[DFT-r2SCAN] Cd2OTe (I-42d), +1.5% biaxial strain in the (100) plane: V/N = 24.1 Å3/atom
[DFT-r2SCAN] ScSi2 (I4/mmm): density ρ = 3.338 g/cm^3, average nearest-neighbour interatomic distance = 2.615 Å, a-axis lattice constant = 3.297 Å, lattice parameter c = 9.256 Å, smallest separation between any scandium atom and another atom = 2.798 Å
[DFT-r2SCAN] Fe8Co4GaGe3 (P-43m): total magnetic moment per atom = 1.52 μB/atom
[DFT (LDA)] Fe2Mn3Pt (P-3m1), -2.4% biaxial strain in the (0001) plane: total magnetic moment per atom = 1.77 μB/atom